Calculated properties

* monoclinic ZrO2 [P21/c], Fe on Zr's site, charge -1, spin 5/2, about C1 symmetry, nucleus: Zr with 7 O at 2.03 to 2.31 Å, 3.83 Å from the atom with the most spin: HSE06 (remark: hardly checked against measurements for such a metal; the isotropic part is numerically unsure by about 3 MHz; the isotropic part lacks core polarization) ⁹¹Zr principal hyperfine coupling constant of smallest magnitude -3.04 MHz, ⁹¹Zr hyperfine interaction tensor eigenvalue of second-largest magnitude -3.06 MHz, ⁹¹Zr hyperfine interaction tensor eigenvalue of greatest magnitude -4.33 MHz